Formula; Symmetry; Theory; Remark; Formation energy from the elements [eV atom⁻¹]
RbAgO2; Cmcm; WC; doubtful: it includes the strain energy of another functional's geometry; -0.70